Task: estimate the PBEsol ΔSCF on r²SCAN+rVV10 geometries result for a surface Al atom (bonded to 3 N, and to O of the adsorbate; 0.1 Å above the adsorbate-free surface's top heavy atom) beside the adsorbed product of the step MoO2Cl2 → MoO2Cl* + Cl* on clean AlN(10-10) surface (surface coverage 1.08 nm⁻²) (remark: its lab check passed, but had no case like this; the product may have lower forms).
Answer: ΔBE(Al 2p3/2) vs. the substrate peak 0.77 eV

Task: estimate the r²SCAN ΔSCF on r²SCAN+rVV10 geometries result for a surface Al atom (bonded to 6 Ni and 3 Al, and to Cl of the adsorbate; 0.1 Å above the adsorbate-free surface's top heavy atom; one of 4 alike) beside intact adsorbed ZrCl4 on clean NiAl(110) surface (surface coverage 1.08 nm⁻²) (remark: its lab check passed, but had no case like this).
Answer: ΔBE(Al 2p3/2) vs. the substrate peak 0.36 eV, initial-state contribution to the substrate-referenced aluminum 2p3/2 binding-energy shift 0.51 eV and final-state contribution to the Al 2p3/2 core-level shift relative to the substrate peak -0.15 eV

Q: What does HSE06 ΔSCF on r²SCAN+rVV10 geometries give for a surface Al atom (bonded to 4 O, and to C of the adsorbate; 0.9 Å below the adsorbate-free surface's top heavy atom) beside reacted AlMe3 (split into C2H6Al (on Al and O) and CH3 (on Al)) on clean surface of Al$_{2}$O$_{3}$ in the amorphous phase (surface coverage 0.90 nm⁻²) (remark: its lab check passed, but had no case like this; one small patch, and a learned potential made the glass; other products may be lower)?
A: The ΔBE(Al 2p3/2) vs. the substrate peak is -0.40 eV.

Q: What does HSE06 ΔSCF on r²SCAN+rVV10 geometries give for an Al atom (in CH3AlCl; bonded to C and Cl, and to Cl of the surface) of reacted AlMe2Cl (split into CH3AlCl2 (with Cl from the slab, with no bond to the surface) and CH3 (on Si)) on Si(100)-(2×1), with one Cl on each dimer atom (coverage 0.85 per nm²) (remark: not checked against measurements; other products may be lower)?
A: The Al 2p3/2 BE shift from the vapor-phase Me2AlCl value for Al with bonds to 2 C and Cl is -0.12 eV.

Task: estimate the PBEsol ΔSCF on r²SCAN+rVV10 geometries result for a surface Al atom (bonded to 6 Ru and 4 Al, and to Cl of the adsorbate; level with the adsorbate-free surface's top heavy atom) beside reacted SiH2Cl2 (split into ClSi (on Ru), 2 × H (on Ru) and Cl (on Al and Ru)) on clean RuAl(110) surface (surface coverage 1.00 nm⁻²) (remark: its lab check passed, but had no case like this; other products may be lower).
Answer: ΔBE(Al 2p3/2) vs. the substrate peak 0.97 eV

Q: What does HSE06 ΔSCF on r²SCAN+rVV10 geometries give for an Al atom (bonded to 3 Cl, and to O of the surface) of intact adsorbed AlCl3 on α-cristobalite SiO$_{2}$(101) surface with 2.4 OSi(CH3)3 and 2.4 OH groups per nm² (surface coverage 0.61 nm⁻²) (remark: not checked against measurements; one of several forms of this termination)?
A: The ΔE$_{B}$(Al 2p3/2) relative to Al bound to 3 Cl in AlCl$_{3}$(g) is -2.36 eV.

Task: estimate the HSE06 ΔSCF on r²SCAN+rVV10 geometries result for an Al atom (bonded to 3 H and N) of gaseous trihydrido(trimethylamine)aluminium (AlH3(NMe3)) (isolated molecule) (remark: its lab check passed, but lacked some of these elements).
Answer: ΔE$_{B}$(Al 2p3/2) relative to Al bound to 3 Cl in AlCl$_{3}$(g) -4.22 eV

Task: estimate the r²SCAN ΔSCF on r²SCAN+rVV10 geometries result for an Al atom (in AlCl2; bonded to 2 Cl, and to 3 Ru of the surface) of reacted AlCl3 (split into AlCl2 (on Ru) and Cl (on Ru)) on bare Ru(0001) surface (surface coverage 0.99 nm⁻²) (remark: not checked against measurements; other products may be lower).
Answer: work-function-corrected Al 2p3/2 binding energy shift vs. Al with 3 bonded Cl neighbours in AlCl$_{3}$ vapour (Φ of the adsorbate-free surface added) -4.61 eV, initial-state component of the Al 2p3/2 XPS chemical shift with respect to Al coordinated by 3 Cl in gaseous AlCl$_{3}$, after addition of the adsorbate-free substrate's work function -1.29 eV and screening contribution to the Al 2p3/2 binding energy shift with respect to Al bound to 3 Cl in gaseous AlCl$_{3}$, with the work function of the adsorbate-free surface added -3.32 eV

Q: What does RPBE ΔSCF on r²SCAN+rVV10 geometries give for an Al atom (in C5H14AlO; bonded to O and 2 C, and to O of the surface) of reacted AlMe2(OiPr) (turned into C5H14AlO (with H from the slab, on O)) on TiN(111), with a full layer of O in the places of the next N, and H on one O in three (coverage 1.08 per nm²) (remark: not checked against measurements; an idealized termination; other products may be lower; the hole is probably overscreened in this small cell)?
A: The core-level Al 2p3/2 binding-energy shift (relative to Al bonded to O and 2 C in gaseous AlMe2(OiPr), after adding the adsorbate-free surface's work function) is -1.92 eV.

Q: What does HSE06 ΔSCF on r²SCAN+rVV10 geometries give for an Al atom (bonded to 3 F) of gaseous aluminium trifluoride (AlF3) (isolated molecule) (remark: its lab check passed, but lacked some of these elements)?
A: The ΔE$_{B}$(Al 2p3/2) relative to Al bound to 3 Cl in AlCl$_{3}$(g) is 0.97 eV.